Within LAK on r²SCAN geometries, an O atom (bonded to 2 Ga and 1 Zn; 3.81 Å from the defect) at an O vacancy (charge +2; the missing O was bonded to 1 In, 1 Ga and 1 Zn; nearest metals In at 2.5 Å, Zn at 2.7 Å, Ga at 2.8 Å, Zn at 3.0 Å and In at 3.1 Å) in low-density amorphous InGaZnO4 (5.24 g/cm³) (remark: such values missed their lab check; a learned potential made the glass) is found to have a C_Q (e²qQ/h) of ¹⁷O of 4.37 MHz.

Within optB88-vdW//rev-vdW-DF2, Al(hfac)Cl2 adsorbed on Al-terminated θ-CuAl2(001) (hfac: hexafluoroacetylacetonate) (remark: the same calculation in rev-vdW-DF2 missed its lab check) is found to have an energy of adsorption (negative = exothermic) of -2.87 eV and a formation energy (against Al(s), HCl(g), H2O(g), CH4(g), HF(g) and H2(g)) of 2.37 eV.